Calculated properties

- a single Mn adatom at a B step (with a triangular microfacet) of Hf(0001): RPBE (remark: the same calculation in r2SCAN+rVV10 missed its lab check on metal adatoms; functionals disagree on its spin) adatom binding energy at the foot of the step, relative to the free atom (negative if bound) -3.139 eV
- single niobium adatom at an A-type step, with its square microfacet, on Ag(111): PBEsol (remark: the same calculation in r2SCAN+rVV10 missed its lab check on metal adatoms; the adatom is metastable, as it's lower once it enters or rearranges the surface) adatom binding energy at the foot of the step, relative to the free atom (negative if bound) -4.177 eV
- single V adatom at a close-packed step on V(110): r2SCAN+rVV10 (remark: this method missed its lab check on metal adatoms; functionals disagree on its spin) adatom binding energy at the foot of the step, relative to the free atom (negative if bound) -4.740 eV
- single Mg atom adsorbed at the B step edge (triangular microfacet) of Pd(111): PBEsol (remark: the same calculation in r2SCAN+rVV10 missed its lab check on metal adatoms; the program warned about an electronic state) adatom binding energy at the foot of the step, relative to the free atom (negative if bound) -3.646 eV
- single Bi atom adsorbed at the B step edge (triangular microfacet) of Ru(0001): r2SCAN+rVV10 (remark: this method missed its lab check on metal adatoms; the slab's magnetism may be an artefact) adatom binding energy at the foot of the step, relative to the free atom (negative if bound) -4.852 eV
- single aluminum adatom at an A-type step, with its square microfacet, on Os(0001): r2SCAN+rVV10 (remark: this method missed its lab check on metal adatoms) adatom binding energy at the foot of the step, relative to the free atom (negative if bound) -5.842 eV
- single Pd atom adsorbed at the B step edge (triangular microfacet) of Ir(111): PBEsol (remark: the same calculation in r2SCAN+rVV10 missed its lab check on metal adatoms) adatom binding energy at the foot of the step, relative to the free atom (negative if bound) -4.766 eV
- single Mo atom adsorbed at the B step edge (triangular microfacet) of Mg(0001): PBEsol (remark: the same calculation in r2SCAN+rVV10 missed its lab check on metal adatoms; the adatom is metastable, as it's lower once it enters or rearranges the surface; functionals disagree on its spin) adatom binding energy at the foot of the step, relative to the free atom (negative if bound) -3.059 eV
- a single Mn adatom at an A step (with a square microfacet) of Re(0001): RPBE (remark: the same calculation in r2SCAN+rVV10 missed its lab check on metal adatoms; functionals disagree on its spin) adatom binding energy at the foot of the step, relative to the free atom (negative if bound) -3.625 eV
- a single Al adatom at a B step (with a triangular microfacet), with Ta in every second site of its edge, of Al(111): RPBE (remark: the same calculation in r2SCAN+rVV10 missed its lab check on metal adatoms; the added element's arrangement is assumed) adatom binding energy at the foot of the step, relative to the free atom (negative if bound) -3.361 eV
- Co adatom at a close-packed Pt(100) step: RPBE (remark: the same calculation in r2SCAN+rVV10 missed its lab check on metal adatoms) adatom binding energy at the foot of the step, relative to the free atom (negative if bound) -4.213 eV
- single Co atom adsorbed at the B step edge (triangular microfacet) of Au(111): RPBE (remark: the same calculation in r2SCAN+rVV10 missed its lab check on metal adatoms) adatom binding energy at the foot of the step, relative to the free atom (negative if bound) -2.921 eV
- Fe adatom at a close-packed Nb(110) step: r2SCAN+rVV10 (remark: this method missed its lab check on metal adatoms; the adatom is metastable, as it's lower once it enters or rearranges the surface; the slab's magnetism may be an artefact) adatom binding energy at the foot of the step, relative to the free atom (negative if bound) -4.526 eV
- a single Mn adatom at an A step (with a square microfacet) of Ti(0001): PBEsol (remark: the same calculation in r2SCAN+rVV10 missed its lab check on metal adatoms; the adatom is metastable, as it's lower once it enters or rearranges the surface; the program warned about an electronic state; functionals disagree on its spin) adatom binding energy at the foot of the step, relative to the free atom (negative if bound) -4.412 eV
- a single Zr adatom at a B step (with a triangular microfacet) of Cu(111): PBEsol (remark: the same calculation in r2SCAN+rVV10 missed its lab check on metal adatoms; the adatom is metastable, as it's lower once it enters or rearranges the surface) adatom binding energy at the foot of the step, relative to the free atom (negative if bound) -6.122 eV